First-principles data

According to r2SCAN meta-GGA, the H-Ge pair (H_i–Ge_Si) in beta-trisilicon tetranitride (charge -1, Cs symmetry, local vibrational mode: the highest of 2, mainly a stretch of N-H) has a ν_anh(0→1) of the uncoupled mode of 3392 cm^-1, an anharmonic v = 0 → 2 transition wavenumber of 6635 cm^-1, an anharmonic fundamental frequency with H replaced by D of 2505 cm^-1, a ν(H)/ν(D) (anharmonic) of 1.354 and a relative frequency shift due to anharmonicity Δν_anh/ν_harm of -4.1 %.

According to LC-ωPBE-D3(BJ)/SMD//B3LYP-D4, the aqueous cleavage of the Si-O bond of SiF-O at a corner of the cage Si4O6, whose other corners bear H (a cluster model of SiO2) by acid hydrolysis with H3O⁺ (associative attack at 1 molar etchant, with 3 more water molecules included explicitly) (remark: this method missed its lab check; probably too high, as the hydronium must stay beside the bond) has a largest free energy barrier at 25 °C measured from the reactants or any preceding minimum of 64.3 kJ mol⁻¹ and a log10 of the pseudo-first-order Eyring rate constant per bond in s⁻¹ at 25 °C and 1 mol/L etchant of 1.5.

According to B2GP-PLYP-D3(BJ)//ωB97X-D3(BJ), the gas-phase dissociative ionization e⁻ + SnCl3(OCH2CF3) → SnCl2(OCH2CF3)⁺ (rearranged) + Cl + 2 e⁻ (remark: not checked against measurements) has a 0 K thermochemical limit for the reaction of 11.69 eV.

According to HSE06 hybrid DFT, an intact N2 molecule in the interstitial space of amorphous In–Ga–Zn oxide (In/Ga/Zn = 5/1/6) (EF = EC, N2 gas reference, site bordering a void, molecular N2 for q = 0, one N without metal bonds, the other with N–Zn bond length 2.32 Å) (remark: a learned potential made the glass; not checked against measurements; without dispersion; one site in one model) has a ΔEf (charge 0) of 1.60 eV.